Simulation summary

Within r2SCAN+D3(BJ), Cs4SeTe in #166 is found to have a volume of 53.8 Å³/atom. Within DFT (PBEsol), CSn5 in #187 is found to have a volume of 28.0 Å³/atom. AlAs2In2P in #8 was studied in HSE06 hybrid DFT, where its calculated smallest direct gap equals 1.413 eV and its hole mass (harmonic mean over directions) equals 0.188 m_e. BaMg2PtAu in I4mm was studied in HSE06 hybrid DFT, where its lowest optical phonon at the zone centre (negative if imaginary) equals 71.37 cm⁻¹. Within HSE12s+SOC, In7Pb2 in P-31m is found to have a volume of 27.8 Å³/atom. Cu3Al in P4/mmm was studied in r2SCAN meta-GGA, where its density of states within about 0.4 eV of the Fermi level equals 0.284 states/eV per atom. GeSiW in #12 was studied in SevenNet-l3i5 (machine-learned potential), where its volume equals 14.5 Å³/atom. Within DFT (PBEsol), O6PbPtW in #149 is found to have a volume of 14.1 Å³/atom.